First-principles data

Crystal, System, Theory, Remark, Result
amorphous Ga-Zn oxide (Ga:Zn = 5:1), "O atom (bonded to 3 Ga; 3.36 Å from the defect) at an O vacancy (charge +2; the missing O was bonded to 3 Ga; nearest metals Ga at 2.6 Å, Ga at 2.7 Å, Ga at 2.8 Å, Ga at 3.0 Å and Ga at 3.4 Å)", r2SCAN meta-GGA, such values missed their lab check; a learned potential made the glass, quadrupole coupling C_Q of ¹⁷O 5.01 MHz; field-gradient asymmetry η 0.47
amorphous Ga2O3 (a-Ga2O3), "O atom (bonded to 3 Ga; 3.17 Å from the defect) at an O vacancy (charge +2; the missing O was bonded to 3 Ga; nearest metals Ga at 2.4 Å, Ga at 2.7 Å, Ga at 2.8 Å, Ga at 3.0 Å and Ga at 3.0 Å)", LAK on r2SCAN geometries, such values missed their lab check; a learned potential made the glass, quadrupole coupling C_Q of ¹⁷O 5.15 MHz
amorphous In-Ga-Zn-O (In:Ga:Zn = 2:1:3), "O atom (bonded to 1 In and 2 Zn; 3.39 Å from the defect) at interstitial H (charge +1; as a hydroxyl; nearest metals Ga at 2.2 Å, Zn at 2.4 Å, Zn at 2.6 Å, Ga at 2.9 Å and In at 2.9 Å)", HSE06 on r2SCAN geometries, such values missed their lab check; a learned potential made the glass, quadrupole coupling C_Q of ¹⁷O 5.65 MHz
In-Zn-O in the amorphous phase (In:Zn at. ratio 5:1), "O atom (bonded to 4 In; 3.49 Å from the defect) at an O vacancy (charge 0; the missing O was bonded to 3 In; nearest metals In at 2.3 Å, In at 2.3 Å, In at 2.4 Å, In at 2.8 Å and In at 3.2 Å)", HSE06 on r2SCAN geometries, such values missed their lab check; a learned potential made the glass, quadrupole coupling C_Q of ¹⁷O 1.75 MHz
amorphous In-Zn oxide (In:Zn = 1:2), "O atom (bonded to 1 In and 3 Zn; 2.98 Å from the defect) at an O vacancy holding one H (charge -1; as H on metal; the missing O was bonded to 2 In and 2 Zn; nearest metals In at 1.9 Å, Zn at 2.1 Å, Zn at 2.1 Å, In at 2.2 Å and Zn at 3.5 Å)", r2SCAN meta-GGA, "such values missed their lab check; a learned potential made the glass; it may ionize in a larger cell; metals trap two of the electrons, and in HSE06 such forms are almost never as stable as charge +1; the sign means little, as η is near 1", quadrupole coupling C_Q of ¹⁷O -1.69 MHz; field-gradient asymmetry η 0.91
amorphous In-Ga oxide (In:Ga = 2:1), "O atom (of a hydroxyl; neighbours In at 2.09 Å (which has 7 O), In at 2.19 Å (6 O), In at 2.36 Å (6 O); H at 1.006 Å; 1.01 Å from the defect) at interstitial H (charge +1; as a hydroxyl; nearest metals In at 2.3 Å, In at 2.5 Å, In at 2.8 Å, In at 2.8 Å and In at 2.8 Å)", HSE06 on r2SCAN geometries, such values missed their lab check; a learned potential made the glass, quadrupole coupling C_Q of ¹⁷O -4.41 MHz; field-gradient asymmetry η 0.74
Ga-Zn-O in the amorphous phase (Ga:Zn at. ratio 1:1), "O atom (bonded to 2 Ga and 2 Zn; 2.74 Å from the defect) at an O vacancy holding two H (charge 0; as two H on metals; the missing O was bonded to 2 Ga and 1 Zn; nearest metals Ga at 1.8 Å, Ga at 2.1 Å, Zn at 2.1 Å, Ga at 3.5 Å and Zn at 3.7 Å)", LAK on r2SCAN geometries, such values missed their lab check; a learned potential made the glass, quadrupole coupling C_Q of ¹⁷O 2.46 MHz
Ga-Zn-O in the amorphous phase (Ga:Zn at. ratio 1:2), "O atom (bonded to 2 Ga and 1 Zn at 1.87 to 2.11 Å), melt-quench model no. 4, without defects", r2SCAN meta-GGA, such values missed their lab check; a learned potential made the glass, quadrupole coupling C_Q of ¹⁷O 4.91 MHz; field-gradient asymmetry η 0.59
In-Ga-O in the amorphous phase (In:Ga at. ratio 1:5), "O atom (bonded to 1 In and 2 Ga; 3.90 Å from the defect) at an O vacancy holding one H (charge +1; as H on metal; the missing O was bonded to 3 Ga; nearest metals Ga at 1.5 Å, Ga at 1.9 Å, Ga at 3.4 Å, Ga at 3.6 Å and Ga at 3.6 Å)", r2SCAN meta-GGA, such values missed their lab check; a learned potential made the glass; includes a lasting rearrangement of the glass, quadrupole coupling C_Q of ¹⁷O 5.75 MHz; field-gradient asymmetry η 0.33
amorphous In-Ga-Zn-O (In:Ga:Zn = 3:2:1), "O atom (bonded to 2 In and 1 Zn at 1.97 to 2.11 Å), melt-quench model no. 4, without defects", HSE06 on r2SCAN geometries, such values missed their lab check; a learned potential made the glass, quadrupole coupling C_Q of ¹⁷O 4.77 MHz
amorphous In-Ga-Zn oxide (In:Ga:Zn = 3:1:1), "O atom (bonded to 3 In and 1 Zn at 1.94 to 2.33 Å), defect-free, quenched sample 8", HSE06 on r2SCAN geometries, such values missed their lab check; a learned potential made the glass, quadrupole coupling C_Q of ¹⁷O 3.86 MHz
In-Ga-O in the amorphous phase (In:Ga at. ratio 1:2), "O atom (bonded to 1 In and 2 Ga; 3.86 Å from the defect) at interstitial H (charge -1; as a hydroxyl; nearest metals Ga at 2.5 Å, Ga at 2.6 Å, In at 2.9 Å, In at 3.1 Å and Ga at 3.3 Å)", r2SCAN meta-GGA, "such values missed their lab check; a learned potential made the glass; it may ionize in a larger cell; metals trap two of the electrons, and in HSE06 such forms are almost never as stable as charge +1", quadrupole coupling C_Q of ¹⁷O 5.26 MHz; field-gradient asymmetry η 0.27
amorphous In-Ga oxide (In:Ga = 1:1), "O atom (bonded to 3 Ga at 1.83 to 2.00 Å), defect-free, quenched sample 5", HSE06 on r2SCAN geometries, such values missed their lab check; a learned potential made the glass, quadrupole coupling C_Q of ¹⁷O 5.45 MHz
amorphous In-Ga-Zn oxide (In:Ga:Zn = 1:3:6), "O atom (bonded to 1 Ga and 2 Zn at 1.82 to 1.93 Å), defect-free, quenched sample 7", r2SCAN meta-GGA, such values missed their lab check; a learned potential made the glass, quadrupole coupling C_Q of ¹⁷O 5.07 MHz; field-gradient asymmetry η 0.51
Ga-Zn-O in the amorphous phase (Ga:Zn at. ratio 2:1), "O atom (bonded to 2 Ga and 2 Zn at 1.85 to 2.36 Å), melt-quench model no. 3, without defects", HSE06 on r2SCAN geometries, such values missed their lab check; a learned potential made the glass, quadrupole coupling C_Q of ¹⁷O -4.41 MHz
In-Zn-O in the amorphous phase (In:Zn at. ratio 2:1), "O atom (bonded to 3 In and 1 Zn; 3.31 Å from the defect) at an O vacancy holding one H (charge -1; as H on metal; the missing O was bonded to 4 In; nearest metals In at 1.7 Å, In at 2.4 Å, In at 2.5 Å, In at 2.5 Å and Zn at 2.8 Å)", HSE06 on r2SCAN geometries, "such values missed their lab check; a learned potential made the glass; it may ionize in a larger cell; metals trap two of the electrons, and in HSE06 such forms are almost never as stable as charge +1; includes a lasting rearrangement of the glass; the sign means little, as η is near 1", quadrupole coupling C_Q of ¹⁷O 1.65 MHz
amorphous In-Ga-Zn-O (In:Ga:Zn = 1:4:1), "O atom (bonded to 1 In and 2 Ga at 1.84 to 2.16 Å), melt-quench model no. 5, without defects", r2SCAN meta-GGA, such values missed their lab check; a learned potential made the glass, quadrupole coupling C_Q of ¹⁷O 6.12 MHz; field-gradient asymmetry η 0.03
amorphous In-Ga-Zn oxide (In:Ga:Zn = 1:1:4), "O atom (bonded to 1 Ga and 3 Zn; 3.51 Å from the defect) at interstitial H (charge -1; as H on metal; nearest metals Zn at 1.8 Å, Ga at 1.8 Å, Zn at 2.2 Å, Zn at 2.5 Å and Zn at 2.7 Å)", LAK on r2SCAN geometries, such values missed their lab check; a learned potential made the glass; usually not the lowest form at this charge, quadrupole coupling C_Q of ¹⁷O 2.49 MHz
amorphous In-Ga-Zn-O (In:Ga:Zn = 1:2:1), "O atom (bonded to 3 Ga at 1.86 to 1.94 Å), melt-quench model no. 8, without defects", r2SCAN meta-GGA, such values missed their lab check; a learned potential made the glass, quadrupole coupling C_Q of ¹⁷O 4.52 MHz; field-gradient asymmetry η 0.30
amorphous In-Zn oxide (In:Zn = 1:5), "O atom (bonded to 1 In and 3 Zn; 2.64 Å from the defect) at an O vacancy (charge 0; the missing O was bonded to 1 In and 3 Zn; nearest metals Zn at 1.3 Å, Zn at 1.5 Å, Zn at 2.1 Å, In at 2.6 Å and In at 3.4 Å)", r2SCAN meta-GGA, such values missed their lab check; a learned potential made the glass; includes a lasting rearrangement of the glass, quadrupole coupling C_Q of ¹⁷O -3.20 MHz; field-gradient asymmetry η 0.39
amorphous In-Ga-Zn-O (In:Ga:Zn = 2:1:1), "O atom (bonded to 4 In; 2.38 Å from the defect) at an O vacancy with one H 2.6 Å away (charge -1; as H on metal; the missing O was bonded to 3 In; the metals nearest to the vacant site are In at 1.7 Å, In at 1.8 Å, In at 2.3 Å, In at 3.1 Å and Ga at 3.4 Å)", r2SCAN meta-GGA, "such values missed their lab check; a learned potential made the glass; it may ionize in a larger cell; metals trap two of the electrons, and in HSE06 such forms are almost never as stable as charge +1; the sign means little, as η is near 1", quadrupole coupling C_Q of ¹⁷O 2.19 MHz; field-gradient asymmetry η 0.95
amorphous In-Ga-Zn-O (In:Ga:Zn = 2:3:1), "O atom (bonded to 1 In and 2 Ga; 2.60 Å from the defect) at interstitial H (charge -1; as H on metal; nearest metals In at 1.7 Å, In at 3.0 Å, Ga at 3.1 Å, Ga at 3.3 Å and Ga at 3.6 Å)", HSE06 on r2SCAN geometries, such values missed their lab check; a learned potential made the glass; usually not the lowest form at this charge, quadrupole coupling C_Q of ¹⁷O 5.45 MHz
Ga-Zn-O in the amorphous phase (Ga:Zn at. ratio 1:5), "O atom (bonded to 1 Ga and 3 Zn; 3.12 Å from the defect) at an O vacancy holding two H (charge 0; as two H on metals; the missing O was bonded to 4 Zn; nearest metals Zn at 1.6 Å, Zn at 2.1 Å, Zn at 2.1 Å, Zn at 2.7 Å and Zn at 3.5 Å)", LAK on r2SCAN geometries, such values missed their lab check; a learned potential made the glass; includes a lasting rearrangement of the glass, quadrupole coupling C_Q of ¹⁷O -2.46 MHz